Simulation summary

Formula; Space group; Case; Method; Remark; Result
La2Ni2SiP; P-6m2, hexagonal; -; r2SCAN meta-GGA; doubtful; Drude plasma energy (along c) 0.646 eV
SrZrAu2Zn2; P-3m1; -; r2SCAN meta-GGA; doubtful; "Drude plasma energy (along c) 2.276 eV; resistivity times mean free path, ρλ (along c) 40.93 10⁻¹⁶ Ω m²"
NbNi2Al; P4/mmm, tetragonal; -; DFT (PBEsol); doubtful; Drude plasma energy (along c) 4.919 eV
Au2AgIn; P4/mmm, tetragonal; -; DFT (PBEsol); -; "Drude plasma energy (along c) 7.998 eV; resistivity times mean free path, ρλ (mean over directions) 9.669 10⁻¹⁶ Ω m²; resistivity times mean free path, ρλ (in the basal plane) 9.658 10⁻¹⁶ Ω m²; resistivity times mean free path, ρλ (along c) 9.689 10⁻¹⁶ Ω m²; Poisson's ratio (Hill average) 0.426; longitudinal speed of sound in a polycrystal 3.258 km/s"
Lu2AuCuGe2; P3m1, trigonal; -; r2SCAN meta-GGA; doubtful; "Drude plasma energy (along c) 1.092 eV; resistivity times mean free path, ρλ (along c) 184.8 10⁻¹⁶ Ω m²"
Sr2IrGe; R3m, rhombohedral; using the Sr2NiGe cell parameters; r2SCAN meta-GGA; doubtful; "Drude plasma energy (along c) 2.255 eV; resistivity times mean free path, ρλ (along c) 43.64 10⁻¹⁶ Ω m²"
La3Ge; I4/mmm, tetragonal; using the La3Sn cell parameters; DFT (PBEsol); doubtful; Drude plasma energy (along c) 4.218 eV
RhCu2Al; P4/mmm; -; DFT (PBEsol); -; "Drude plasma energy (along c) 3.501 eV; resistivity times mean free path, ρλ (mean over directions) 13.07 10⁻¹⁶ Ω m²; resistivity times mean free path, ρλ (in the basal plane) 10.39 10⁻¹⁶ Ω m²; resistivity times mean free path, ρλ (along c) 27.08 10⁻¹⁶ Ω m²; Poisson's ratio (Hill average) 0.311; longitudinal speed of sound in a polycrystal 5.832 km/s"
HfZr2Ag; P4/mmm, tetragonal; -; r2SCAN meta-GGA; doubtful; "Drude plasma energy (along c) 2.531 eV; resistivity times mean free path, ρλ (along c) 30.72 10⁻¹⁶ Ω m²"
Ba2Ga3Si; P-6m2; -; r2SCAN meta-GGA; doubtful; "Drude plasma energy (along c) 1.198 eV; resistivity times mean free path, ρλ (along c) 136.7 10⁻¹⁶ Ω m²"
BaZn2Sn; R-3m, rhombohedral; -; r2SCAN meta-GGA; doubtful; Drude plasma energy (along c) 3.754 eV
Ge3C; R3m; -; r2SCAN meta-GGA; doubtful; Drude plasma energy (along c) 0.950 eV